Computed values

one-shot HSE06 on r2SCAN+rVV10 orbitals and geometries run on freestanding (100)-oriented nonpolar Pbcn HfO2 thin film with a thickness of 6 cation layers, indexed with a = 4.9 Å, b = 5.7 Å, c = 5.2 Å, 1 × (O → NH) per 30 Å² on each surface (remark: not checked against measurements; sensitive to the arrangement of H; the k-mesh can miss a band edge) finished: ionisation potential averaged over the two faces = 6.82 eV, electron affinity E_vac − EC (avg. of both sides) = 1.55 eV, calculated energy gap (counting any surface states) = 5.27 eV
HSE06 on r2SCAN+rVV10 geometries run on freestanding (112)-oriented tetragonal Hf0.5Zr0.5O2 (P42/nmc) thin film with a thickness of 8 cation layers, 3.6 × 3.6 × 5.2 Å cell setting, Hf/Zr ordered in alternate layers, 1 excess O bound as peroxide per 37 Å² of each surface (remark: this method missed its lab check; the k-mesh can miss a band edge) finished: ionization energy (IE) from the bulk VBM to the mean vacuum level of the two faces = 8.30 eV
one-shot HSE06 on r2SCAN+rVV10 orbitals and geometries run on unsupported (100) nanosheet comprising 4 cationic layers of c-ZrO2 (Fm-3m), clean slab (remark: not checked against measurements; the film left that phase as it relaxed, and what it became depends on the search; the k-mesh can miss a band edge) finished: ionisation potential averaged over the two faces = 8.39 eV, electron affinity E_vac − EC (avg. of both sides) = 3.22 eV, calculated energy gap (counting any surface states) = 5.17 eV
r2SCAN+rVV10 run on free-standing wurtzite (P6_3mc) ZnO(11-20) slab with 10 cation layers, surface loading of 1 H2O for every 29 Å² of each face (remark: the same calculation in HSE06 missed its lab check; sensitive to the arrangement of H; the k-mesh can miss a band edge) finished: ionization energy (IE) from the bulk VBM to the mean vacuum level of the two faces = 6.34 eV
one-shot HSE06 on r2SCAN+rVV10 orbitals and geometries run on freestanding (110)-oriented film of TiO2 in the α-PbO2 structure (Pbcn, 3 cation layers thick), Miller indices referred to a 4.5 × 5.5 × 4.9 Å cell, clean surface (remark: not checked against measurements; the k-mesh can miss a band edge) finished: ionisation potential averaged over the two faces = 8.32 eV